Calculated properties

HSE06 hybrid DFT run on InCd₂NaSeS₃ (Cm, No. 8) finished: NaCd₂InS₄–NaCd₂InSe₄ mixing energy (I4̄2m endmembers as reference) = 2.257 meV atom⁻¹